Simulation summary

With RPBE, we obtain for the (112) surface of LaNiIrAs2 [P4/nmm] (remark: on (112), C next to Ir, O to La and Ni) a DFT-RPBE energy of side-by-side CO2 dissociation products of -0.35 eV. With RPBE, we obtain for the (10-11) surface of Ba2Pd3Ag8Cd6 [R-3m] (remark: on (10−11), C next to Pd, O to Ag, Ba and Cd) a DFT-RPBE energy of side-by-side CO2 dissociation products of 0.06 eV. Calculations on the (001) facet of GaZn23Ni34NaGe5 [Cmmm] with RPBE (remark: on the NaNi4Zn2Ge side of (001), C next to Ni, O to Na, Ni and Zn) yield a DFT-RPBE energy of side-by-side CO2 dissociation products of -0.14 eV. Calculations on the (110) facet of IrCoB4 [Pmm2] with RPBE (remark: on (110), next to B) yield a DFT-RPBE energy of side-by-side CO2 dissociation products of -0.50 eV. With RPBE, we obtain for the (110) facet of chalcopyrite-type zinc tin antimonide (remark: on (110), C nearest to Sn, O to Sb and Zn) a DFT-RPBE energy of side-by-side CO2 dissociation products of 1.55 eV. Calculations on the (112) facet of In2PtPdBa [P4/nmm] with RPBE (remark: on (112), C next to Ba and Pd, O to Ba, In and Pd) yield a DFT-RPBE energy of side-by-side CO2 dissociation products of 0.28 eV. With RPBE, we obtain for the (001) surface of NaNi30Zn20InGe4 [C2/m] (remark: on the NaNi4Zn2In side of (001), C next to Na and Ni, O to Na, Ni and Zn) a DFT-RPBE energy of side-by-side CO2 dissociation products of -0.06 eV. Calculations on the (10-1) facet of vanadium(III) sulfide [P21/m] with RPBE (remark: on (10−1), C nearest to S, O to V) yield a DFT-RPBE energy of side-by-side CO2 dissociation products of 1.01 eV.